Simulation summary

According to r²SCAN, Sc4FePt3 [P4/mmm, #123] has a V_zz(Fe) of -0.84 ×10²¹ V/m². At the r²SCAN level, Pd4Pt2Au [C2/m, #12] shows a V_zz(Pt) of -3.58 ×10²¹ V/m², a (V_xx − V_yy)/V_zz at the Pt site of 0.03, a V_zz(Au) of -1.10 ×10²¹ V/m², a (V_xx − V_yy)/V_zz at the Au site of 0.88, a magnitude of C_Q(Au) of 14.5 MHz and a highest Au NQR frequency of 8.12 MHz. At the r²SCAN level, IrPd3Al4 [P4/mmm, #123] shows a V_zz(Ir) of 1.74 ×10²¹ V/m², a (V_xx − V_yy)/V_zz at the Ir site of 0.00, a magnitude of C_Q(Ir) of 34.4 MHz and a highest Ir NQR frequency of 17.2 MHz. At the r²SCAN level, Ca3Au2Sn [P4/mmm, #123] shows a V_zz(Au) of 7.99 ×10²¹ V/m², a (V_xx − V_yy)/V_zz at the Au site of 0.00, a magnitude of C_Q(Au) of 106 MHz and a highest Au NQR frequency of 52.8 MHz.